First-principles data

formula, symmetry, system, method, computed minimum direct band gap [eV]
aluminium tantalate, P-4m2, external pressure of 4.5 GPa, DFT-HSE06, 4.615
Sn2ZrGeS4Se4, C2, keeping the Sn2TiGeS4Se4 lattice, PBEsol0, 2.927